thermal ALD of Ir on Ir(111) from Ir(cod)Cp, then H2O2, doses: 10 Pa for 2 s then 100 Pa for 10 s, with 5 s purges, cod: 1,5-cyclooctadiene
functional: a mean-field microkinetic model on optB88-vdW//rev-vdW-DF2 (worse than guessing on published processes)
remark: this model missed its lab check; the model has no sink for the precursor's carbon, so any that stays limits growth; no growth of Ir, with solid IrO2 favoured; that may be false, as this functional puts deposition too far uphill
net Ir growth per cycle at 200 °C: 0.00 atoms/nm²